With r2SCAN shifted to the HSE06 gap, we obtain for AgCdO2 (C2/m) an index of refraction n for 589 nm light of 2.15. With r2SCAN shifted to the HSE06 gap, we obtain for Ba3CdTc2O9 (P-3m1) an index of refraction n for 589 nm light of 2.11. Calculations on Ag2TcBr4F2 (P-1) with r2SCAN+rVV10 shifted to the HSE06 gap yield a RI at 589 nm (vibration direction 51° from b) of 2.14, a refractive index at 589 nm nearly normal to the bc plane of 2.53 and a principal refractive index at 589 nm (axis inclined 36° to c) of 2.54. Calculations on Cs2LiCuCl6 (I4/mmm) with r2SCAN+rVV10 shifted to the HSE06 gap yield an index of refraction n for 589 nm light of 0.88. Calculations on BaFe(BO3)2 (P-1) with r2SCAN+U shifted to the HSE06 gap yield an index of refraction n for 589 nm light of 1.76. With r2SCAN+rVV10 shifted to the HSE06 gap, we obtain for CsAuBr2Cl (I4/mmm) an index of refraction n for 589 nm light of 1.50. Calculations on Ba3NiO4 (R-3) with r2SCAN+U shifted to the HSE06 gap yield an ordinary-ray index of refraction at a wavelength of 589 nm of 2.03 and a refractive index at 589 nm for light polarized along c of 1.97. With r2SCAN shifted to the HSE06 gap, we obtain for RbOsO3 (P63/mmc) an ordinary-ray index of refraction at a wavelength of 589 nm of 2.02 and a refractive index at 589 nm for light polarized along c of 5.80. Calculations on V3O7 (P2_1) with r2SCAN+U shifted to the HSE06 gap yield a refractive index at 589 nm nearly normal to the bc plane of 3.09 and a principal refractive index at 589 nm (axis inclined 3° to c) of 3.37. With r2SCAN+rVV10 shifted to the HSE06 gap, we obtain for Cs2AuICl6 (I4/mmm) an index of refraction n for 589 nm light of 1.81. With r2SCAN shifted to the HSE06 gap, we obtain for AgIrF6 (C2/m) an index of refraction n for 589 nm light of 1.57 and an optical absorption coefficient for vertical transitions at a wavelength of 589 nm of 42 per μm. With r2SCAN+rVV10 shifted to the HSE06 gap, we obtain for C44H32 (P-1) an index of refraction n for 589 nm light of 1.80. With r2SCAN+rVV10 shifted to the HSE06 gap, we obtain for Sc2PuCl6 (C2/m) an index of refraction n for 589 nm light of 1.62. With r2SCAN+U shifted to the HSE06 gap, we obtain for Sr3BiMn2Ti2O12 (C2/m) an index of refraction n for 589 nm light of 2.85. With r2SCAN+rVV10 shifted to the HSE06 gap, we obtain for AgPtH2Cl8 (C2/m) an index of refraction n for 589 nm light of 1.50. With r2SCAN shifted to the HSE06 gap, we obtain for K3Ca2RhO6 (C2/m) an index of refraction n for 589 nm light of 1.26.